First-principles data

With r²SCAN+SOC, we obtain for a neutral Rh-on-Si antisite in ScRh2Si (I4/mmm) (32-atom cell) an average DOS within approximately ±0.4 eV of the Fermi level of 0.307 states/eV per atom.

With DFT-r2SCAN, we obtain for Hf substituting for Rh in RhSn2 (I4/mcm) (1 in 8) an average DOS within approximately ±0.4 eV of the Fermi level of 0.389 states/eV per atom.

With HISS, we obtain for V substituting for Ti in HfTi2B4 (Immm) (1 in 10) an average DOS within approximately ±0.4 eV of the Fermi level of 0.200 states/eV per atom.

Calculations on a neutral La-on-Ba antisite in Ba2LaZrO6 (C2/m) (30-atom cell) with DFT-HSE06 yield an average DOS within approximately ±0.4 eV of the Fermi level of 0.690 states/eV per atom.

Calculations on a Li substitutional on Mg in MgIn2 (C2/c) (1 in 8) with DFT-r2SCAN yield an average DOS within approximately ±0.4 eV of the Fermi level of 0.375 states/eV per atom.

With HISS, we obtain for a Ca substitutional on Ba in BaZnGa (P63/mmc) (1 in 8) an average DOS within approximately ±0.4 eV of the Fermi level of 0.681 states/eV per atom.

Calculations on a Re substitutional on Ni in CaF2-type nickel disilicide (1 in 8) with DFT (LDA) yield an average DOS within approximately ±0.4 eV of the Fermi level of 0.283 states/eV per atom.

With BEEF-vdW, we obtain for a neutral vacant Ca site in Ca2AgZn4Ge3 (P-4m2) (30-atom cell) an average DOS within approximately ±0.4 eV of the Fermi level of 0.303 states/eV per atom.

With DFT-PBEsol, we obtain for a S substitutional on C (site 3 of 3) in TaNb5C6 (R32) (1 in 12) an average DOS within approximately ±0.4 eV of the Fermi level of 0.465 states/eV per atom.

Calculations on Pb substituting for Sb in TiNb2Sb (P42/mmc) (1 in 8) with r²SCAN+rVV10 yield an average DOS within approximately ±0.4 eV of the Fermi level of 1.018 states/eV per atom.

Calculations on a W substitutional on Pd in TiPd2 (I4/mmm) (1 in 18) with DFT-HSE06 yield an average DOS within approximately ±0.4 eV of the Fermi level of 0.472 states/eV per atom.

With DFT-PBEsol, we obtain for a Ta substitutional on Ti (site 1 of 3) in ZrTi3Pt4Si4 (Pm) (1 in 6) an average DOS within approximately ±0.4 eV of the Fermi level of 0.452 states/eV per atom.

Calculations on a neutral Mo-on-Si antisite (next to 1 Mo, 5 Si and 4 Zr) in Zr2MoSi6 (C222) (36-atom cell) with DFT-HSE06 yield an average DOS within approximately ±0.4 eV of the Fermi level of 0.273 states/eV per atom.

Calculations on a neutral vacant Si site (site 4 of 6) in GeSi6C (Pmm2) (32-atom cell) with GFN1-xTB (tight binding) yield an average DOS within approximately ±0.4 eV of the Fermi level of 0.240 states/eV per atom.

Calculations on a Si substitutional on C in Yb2CN2O2 (P-3m1) (1 in 4) with r²SCAN+SOC yield an average DOS within approximately ±0.4 eV of the Fermi level of 2.496 states/eV per atom.

With DFT-PBEsol, we obtain for a Sn substitutional on Mo in cubic BaMoO3 (1 in 8) an average DOS within approximately ±0.4 eV of the Fermi level of 0.352 states/eV per atom.

Calculations on ZrNbSn (I4/mmm) with r²SCAN+rVV10 yield an average DOS within approximately ±0.4 eV of the Fermi level of 0.550 states/eV per atom.

With HSE12s, we obtain for Hf4CN (I41md) an average DOS within approximately ±0.4 eV of the Fermi level of 0.371 states/eV per atom.

Calculations on an Al substitutional on Co in inverse Heusler Mn2CoGa (F-43m) (1 in 8) with N12 (remark: doubtful) yield an average DOS within approximately ±0.4 eV of the Fermi level of 0.678 states/eV per atom, a spin polarization near E_F of 48.19 %, a net spin magnetic moment per cell of 16.01 Bohr magnetons and a maximum spin magnetic moment on a single atom of 2.418 Bohr magnetons.

With DFT-r2SCAN, we obtain for a neutral Pd vacancy (9-fold site) in YScPd (P31m) (27-atom cell) an average DOS within approximately ±0.4 eV of the Fermi level of 1.087 states/eV per atom.

With DFT-PBEsol, we obtain for Pd substituting for Si in Hf2Si (I4/mcm) (25% Pd) an average DOS within approximately ±0.4 eV of the Fermi level of 0.709 states/eV per atom.

With DFT-r2SCAN, we obtain for Ta2Nb2Ru (C2/m) an average DOS within approximately ±0.4 eV of the Fermi level of 0.594 states/eV per atom and an enthalpy of mixing ΔH_mix from the R-3m end members Nb4Ru and Ta4Ru of -43.34 meV/atom.

Calculations on Zn substituting for Al in Zr3AlC2 MAX phase (P63/mmc) (1 in 6) with N12 yield an average DOS within approximately ±0.4 eV of the Fermi level of 0.375 states/eV per atom.

With r²SCAN+D3(BJ), we obtain for a neutral native S interstitial in TaW3S7Se (Cm) (24-atom cell) (remark: doubtful: the average over energy may be far from the value at the Fermi level itself, and can even change the other way) an average DOS within approximately ±0.4 eV of the Fermi level of 0.213 states/eV per atom.

Calculations on Ba4Mg3 (I4/mmm) with DFT-PBEsol yield an average DOS within approximately ±0.4 eV of the Fermi level of 1.031 states/eV per atom.

Calculations on a neutral Ir-on-Mo antisite in TaMoIr2Co4 (Amm2) (32-atom cell) with DFT-r2SCAN yield an average DOS within approximately ±0.4 eV of the Fermi level of 0.681 states/eV per atom, a spin polarization near E_F of -20.54 %, a net spin magnetic moment per cell of 15.66 Bohr magnetons and a maximum spin magnetic moment on a single atom of 1.437 Bohr magnetons.

With DFT-HSE06, we obtain for MgScNb2N4 (P2/m) an average DOS within approximately ±0.4 eV of the Fermi level of 0.279 states/eV per atom.

With DFT-PBEsol, we obtain for ScRu2CoGa4 (R-3m) an average DOS within approximately ±0.4 eV of the Fermi level of 0.423 states/eV per atom.

With HISS, we obtain for a neutral Cu-on-Sn antisite in Ag2CuSn (P4/mmm) (32-atom cell) an average DOS within approximately ±0.4 eV of the Fermi level of 0.219 states/eV per atom.

With r²SCAN+SOC, we obtain for Ge substituting for Al in Hf2Cr3Al (R-3m) (1 in 4) an average DOS within approximately ±0.4 eV of the Fermi level of 1.024 states/eV per atom.

Calculations on a neutral Ti-on-Rh antisite (next to 4 Rh and 8 Ti) in Ti2TaRh3 (P4/mmm) (24-atom cell) with vdW-DF3-opt2 yield an average DOS within approximately ±0.4 eV of the Fermi level of 0.922 states/eV per atom.

Calculations on a Pd substitutional on Cu (site 3 of 3) in Cu2C3S3 (P-1) (1 in 8) with DFT-r2SCAN yield an average DOS within approximately ±0.4 eV of the Fermi level of 0.256 states/eV per atom.